Simulation summary

DD-PBE0 on r2SCAN+rVV10 geometries run on anatase TiO2 with 2 Ga for Ti and 2 Ta for Ti in 8 formula units, lowest arrangement found, stress-free, space group C2/m (remark: not checked against measurements) finished: computed band gap = 4.00 eV
HSE06 on r2SCAN+rVV10 geometries run on ZrO2 (polar orthorhombic Pca2₁) doped with Al on 6.25% of the cation sublattice and charge-balanced by vacancies on 1.56% of O sites, (001) film, in-plane biaxial strain -1%, a single quasi-random Zr30Al2O63 configuration, best (lowest) unconstrained path found for reversing P in 32 f.u. finished: computed band gap (at the transition state) = 5.21 eV
HSE06 on r2SCAN+rVV10 geometries run on Hf0.5Zr0.5O2 (polar orthorhombic Pca2₁) doped with Mg on 3.12% of the cation sublattice and charge-balanced by vacancies on 1.56% of O sites, (111) thin film, in-plane biaxial strain +1%, one Zr16Hf15MgO63 quasirandom supercell, homogeneous ferroelectric switching along the Pbcm path in which O²⁻ penetrates the cation planes finished: computed band gap (at the transition state) = 5.03 eV
r2SCAN+rVV10 run on 180° domain wall on (010) in polar orthorhombic (Pca21) HfO2, reversed tetragonal pattern, in-register polar layers, locally Pbca, under -1% biaxial strain across the polar axis (remark: not checked against measurements) finished: computed band gap (of a single domain, on the supercell's k-mesh) = 4.99 eV, computed band gap (with the walls, on the supercell's k-mesh) = 4.91 eV, valence band maximum referenced to the monodomain VBM = -0.01 eV, CBO relative to a single domain = -0.09 eV
HSE06 on r2SCAN+rVV10 geometries run on cation-codoped polar orthorhombic HfO2 containing Y (6.25% of cation sites) and Ta (6.25% of cation sites), (001)-oriented film at 0% biaxial strain, single Hf28Y2Ta2O64 special quasirandom structure (remark: not checked against measurements) finished: computed band gap (counting any defect levels) = 5.39 eV
r2SCAN+rVV10 run on t-phase HfO2 (space group P42/nmc) with 3.12 cation% Gd and 3.12 cation% Ta, 0 GPa, Hf30GdTaO64 quasirandom supercell, single configuration (remark: not checked against measurements; 4f levels left out) finished: computed band gap (counting any defect levels) = 4.50 eV
DD-PBE0 on r2SCAN+rVV10 geometries run on perovskite CaTiO3 with 1 Zr for Ti in 8 formula units, stress-free, space group P1 (remark: not checked against measurements) finished: computed band gap = 4.10 eV
HSE06 on r2SCAN+rVV10 geometries run on Si-substituted Pca2₁ Hf0.5Zr0.5O2, 6.25% of cation sites, (001)-oriented film at -3% biaxial strain, single Hf15Zr15Si2O64 special quasirandom structure (remark: not checked against measurements) finished: computed band gap (counting any defect levels) = 5.60 eV